First-principles data

Crystal, Symmetry, Method, Result
SrCaAu2P2, P63/mmc, DFT (r2SCAN), volumetric mass density 7.36 g/cc; ΔE vs. competing phases 9 meV per atom; cohesive energy (E_coh) 3.94 eV/atom; total DOS at the Fermi energy 0.112 per eV per atom
BaAuSn, P63/mmc, DFT (r2SCAN), formation energy -0.77 eV/atom